DFT results

With r²SCAN with HSE06's shift, we obtain for amorphous SiMgOxNy (Si:Mg = 77:23, O:N = 68:32) (remark: a learned potential made the glass) a calculated Tauc optical gap of 5.77 eV and an index of refraction (n) for 633 nm light of 1.704.